- GeCu$_3$ (P6$_3$/mmc): DFT-r2SCAN intrinsic resistivity at 300 K 7.6 μΩ cm
- MgYCu$_2$Si$_2$ (P$\bar{3}$m1): DFT-PBEsol intrinsic resistivity at 300 K 21.4 μΩ cm
- Nb$_2$Ge$_3$ (I4/mmm), at the lattice parameters of W$_2$Ge$_3$: DFT-PBEsol intrinsic resistivity at 300 K 39.8 μΩ cm
- CsCl-type YIn: DFT-r2SCAN intrinsic resistivity at 300 K 29.0 μΩ cm
- TaRuCoZn (F-43m): DFT-PBEsol (remark: doubtful) intrinsic resistivity at 300 K 14.8 μΩ cm
- V$_4$InC$_2$Sb (P$\bar{6}$m2): DFT-PBEsol intrinsic resistivity at 300 K 53.9 μΩ cm
- ordered Hf$_{1.5}$Ti$_{0.5}$AlC (P3m1): DFT-PBEsol intrinsic resistivity at 300 K 14.0 μΩ cm
- Pt$_2$Sn (I4/mmm): DFT-PBEsol intrinsic resistivity at 300 K 4.9 μΩ cm